Simulation summary

compound; space group; system; theory; result
Hf6Zr2CN7; Pmmm; neutral Hf-site vacancy (site 1 of 4), 32-atom supercell; DFT-PBEsol; DOS within ~0.4 eV of E_F 0.248 states/eV per atom
Mo2VSe2Te4; P3m1; Sb substituting for Se (site 1 of 2), 1 in 8; r²SCAN+rVV10; energy of substitution 1.64 eV
Zr4SnSe5Te5; P3m1; neutral antisite Sn on the Te sublattice (site 4 of 5), 45-atom supercell; MVS; DOS within ~0.4 eV of E_F 0.256 states/eV per atom
YTl2GaI6; R3; neutral antisite Y on the Tl sublattice (site 1 of 2), 30-atom supercell; DFT-r2SCAN; "average displacement of first-nearest-neighbor atoms away from the defect site -0.364 Å; greatest distance moved by any host atom 0.729 Å"
Mg2Sc3Pd4; P-3m1; -; HISS; DOS within ~0.2 eV of E_F 0.535 states/eV per atom
2H delafossite AgAlO2; -; B-on-Al substitution, 1 of 8 replaced; SevenNet-0 (machine-learned potential); energy of substitution 3.73 eV
HfTi3CrC5; R3m; -; DFT-PBEsol; DOS within ~0.4 eV of E_F 0.384 states/eV per atom
Pb4SSe3; C2/m; (010) surface, 8.6 Å film; SCAN; theoretical bandgap 1.38 eV
YRuAl11; P-1; neutral Al-site vacancy (next to 9 Al, 1 Ru and 2 Y), 26-atom supercell; r²SCAN+SOC; DOS within ~0.4 eV of E_F 0.369 states/eV per atom
V4Pd; Fmmm; (010) surface, 6.4 Å film; DFT-r2SCAN; work function 4.93 eV
ScRhGe; Pnma; (010)-oriented surface, d_slab = 8.2 Å; DFT-r2SCAN; DOS within ~0.2 eV of E_F 0.614 states/eV per atom
hexagonal YGaO3; P6_3cm; Au-on-Ga substitution, 1 of 6 replaced; DFT-HSE06; "cell parameter a 6.113 Å; cell parameter along the c axis 11.59 Å; average bond length at the dopant site (5 nearest neighbors) 2.166 Å; relative change in volume per atom 2.350 %"